Simulation summary

r²SCANh predicts that ordered BeSiAs0.5P1.5 (C2) has a V/N of 17.1 A^3/atom. r2SCAN gives the titanium beryllium carbide Ti4Be2C5 (P-3m1) an electrical resistivity due to phonon scattering at room temperature in the direction of highest conductivity, calculated with r²SCAN of 10.42 uOhm cm, a r2SCAN electrical resistivity anisotropy ratio (max/min) of 1.79, a phonon contribution to the resistivity at 77 K (Ziman formula, r2SCAN meta-GGA) of 0.40 uOhm cm, a temperature coefficient of the phonon-limited resistivity at room temperature of 0.565 % per K, a r2SCAN Drude scattering time τ at room temperature of 28.0 fs and an intraband plasma energy at the r2SCAN level of 3.78 eV. r2SCAN gives the dysprosium scandium antimonide DyScSb2 (R-3m) an electrical resistivity due to phonon scattering at room temperature in the direction of highest conductivity, calculated with r²SCAN of 18.84 uOhm cm, a r2SCAN electrical resistivity anisotropy ratio (max/min) of 1.02, an electron-phonon resistivity at 77 K in the Ziman approximation of 2.95 uOhm cm, a phonon-limited (1/ρ)(dρ/dT) at room temperature from r2SCAN of 0.362 % per K, a r2SCAN Drude scattering time τ at room temperature of 40.7 fs and an intraband plasma energy at the r2SCAN level of 2.51 eV. r²SCAN, from the Fermi surface predicts that MoP (molybdenum monophosphide) (P-6m2) has an average plasma frequency ωp of 5.51 eV. r2SCAN predicts that the sodium vanadium molybdenum selenide NaVMo2Se6 (P63/mcm) (temperature: 300) has a largest eigenvalue of κ_lat (r2SCAN, phonon BTE, T = 300 K) of 9.60 W/mK, a r2SCAN-BTE orientationally averaged lattice thermal conductivity at room temperature in the isotopically pure limit of 6.69 W/mK, a Γ_4ph/Γ_total of heat-carrying phonons at room temperature (r2SCAN, BTE) of 11.6 %, a Λ at κ_cum/κL = 0.5 (r2SCAN phonon BTE, 300 K) of 44.4 nm, a κph,a (300 K, r2SCAN BTE) of 9.60 W/mK and a b-axis lattice thermal conductivity at room temperature from the Boltzmann transport equation with r2SCAN of 9.60 W/mK. r2SCAN gives the (001) surface of CdAlGe3Si3AsS (Cm) (remark: may be polar) a surface energy σ of 1.06 J m⁻². Boltzmann equation in PET-MAD, on a structure that the potential relaxed and DFT didn't gives trirutile-type magnesium bismuthate (temperature: 300, grain: 50) a proportion of lattice thermal conductivity due to interband phonon tunnelling at room temperature (Boltzmann transport, machine-learned interatomic potential) of 1.82 %, a proportion of heat-carrying phonon scattering due to 4-phonon interactions at room temperature (Peierls-Boltzmann equation, machine-learning force field) of 5.9 %, a phonon mean-free-path at a normalised accumulated thermal conductivity of 0.5 at room temperature (Peierls–Boltzmann equation, ML interatomic potential) of 76.8 nm, a phonon thermal conductivity along a at room temperature from the BTE with MLIP force constants of 13.68 W/mK, a BTE-calculated LTC along the b axis at room temperature using a machine-learning force field (MLFF) of 13.68 W/mK and a MLIP-based BTE lattice thermal conductivity along c at room temperature of 12.21 W/mK. r2SCAN predicts that the zinc manganese gallium sulfide ZnMnGa4S8 (P-4) (remark: the magnetic order is undecided) has a largest atomic magnetic moment of 4.18 μB, a magnetization of 0.00 T and an energy change from FM to the most stable non-FM ordering of -7 meV per magnetic atom. HSE06 gives Te2O5 (tellurium pentoxide) (P21) (temperature: 300) a HSE06 lattice thermal conductivity κ_lat in the c direction at room temperature from the phonon Boltzmann equation of 2.97 W/mK. r2SCAN predicts that intermetallic Ni2Cu3 (C2/m) (element: Ni) has an average Ni 2p3/2 screening shift of -0.48 eV. r2SCAN predicts that intermetallic Li8Hg2Sn (R-3m) has a V/N of 17.6 A^3/atom. r²SCAN+rVV10 gives Li2BiSbSe2S2 (R-3m) a formation energy per atom of -0.79 eV/atom. r2SCAN predicts that the magnesium niobium oxide MgNbO3 (R3c) has a formation energy per atom of -2.79 eV/atom. DD-RSH-CAM with spin-orbit coupling predicts that BeGaAsTe (Pmn21) has a computed band-gap energy of 1.70 eV. r²SCAN+U+rVV10, with HSE06's ε∞ gives CuTiF6 (P2/c) an εs of 10.6. r²SCAN+rVV10 gives As4S4 (arsenic(II) sulfide) (C2/c) a formation energy per atom of -0.16 eV/atom. Experimentally, it has a formation enthalpy of -31 kJ/mol for AsS (β, 298.15 K).